Si(CH3)2(OH) adsorbed on the Ru(0001) surface by rev-vdW-DF2 (remark: this method missed its lab check) -> formation energy relative to CH4(g), SiH4(g), H2O(g) and H2(g) -1.89 eV
CH2C(C)CH2 adsorbed on N-terminated ε-TaN(10-11) by r2SCAN+rVV10//rev-vdW-DF2 (remark: the same calculation in rev-vdW-DF2 missed its lab check) -> ΔE_form (ref. CH4(g) and H2(g)) 3.59 eV
Cp adsorbed on Al-terminated θ-CuAl2(001) by r2SCAN+rVV10//rev-vdW-DF2 (remark: the same calculation in rev-vdW-DF2 missed its lab check) -> ΔE_form (ref. CH4(g) and H2(g)) 5.75 eV
SiCl on Si-terminated HfSi(210) (b < c < a setting) by optB88-vdW//rev-vdW-DF2 (remark: the same calculation in rev-vdW-DF2 missed its lab check; some starts fell apart, so it may be short-lived) -> formation energy (gas-phase references: SiH4, HCl, H2) -1.37 eV
F_O defect in amorphous InGaZnO4 with a low mass density of 5.24 g cm⁻³, 3-site mean, cations around the defect anion: 1 In and 2 Zn, EC − EF = 0, ref. ½F2 and ½O2 by HSE06 (remark: a learned potential made the glass; not checked against measurements; some of its traps are shallow in r2SCAN, and may ionise in a larger cell) -> charged-state formation energy (q = -1) 0.11 eV
ZrCpCl2 adsorbed on Si-terminated ZrSi2(021) (axes c < a < b) by r2SCAN+rVV10//rev-vdW-DF2 (remark: the same calculation in rev-vdW-DF2 missed its lab check) -> reaction energy to form it from solid zirconium and gaseous CH4, HCl and H2 -0.16 eV
one added water molecule (whole or as two hydroxyls) in amorphous In-Ga-Zn oxide (In:Ga:Zn = 1:2:1), at a site beside a void where it rests at charge 0 as two hydroxyls, with O bonded to Ga at 1.88 Å, Ga at 1.90 Å, and O bonded to Ga at 1.98 Å, Ga at 2.00 Å, Fermi level at the conduction band minimum, against water vapour by r²SCAN (remark: a learned potential made the glass; not checked against measurements, and a related check on crystals missed; without dispersion; one site in one model) -> charged-state formation energy (q = 0) -1.45 eV
single Cl-for-O substitution in an amorphous oxide with cation composition In:Ga:Zn = 3:1:1, average over sites, Fermi energy at the conduction band bottom, with respect to ½Cl2 and ½O2 by HISS (remark: a learned potential made the glass; not checked against measurements; some sites trap no further electrons) -> charged-state formation energy (q = +1) 1.81 eV
Rh(C2H4)F5 adsorbed on Rh(111) by rev-vdW-DF2 (remark: this method missed its lab check; some starts fell apart, so it may be short-lived) -> reaction energy to form it from solid rhodium and gaseous CH4, HF and H2 3.45 eV
CHCHCHCHCHO adsorbed on the Cu(111) surface by optB88-vdW//rev-vdW-DF2 (remark: the same calculation in rev-vdW-DF2 missed its lab check) -> formation energy (gas-phase references: CH4, H2O, H2) 6.60 eV
BH2 adsorbed on the Mo(111) surface by r2SCAN+rVV10//rev-vdW-DF2 (remark: the same calculation in rev-vdW-DF2 missed its lab check) -> ΔE_form (ref. BH3(g) and H2(g)) -2.73 eV
CH3N(C)CH2CH2N(CH2)CH3(ads) on NiAl(110) with Al/Ni termination by optB88-vdW//rev-vdW-DF2 (remark: the same calculation in rev-vdW-DF2 missed its lab check) -> formation energy (gas-phase references: CH4, NH3, H2) 6.57 eV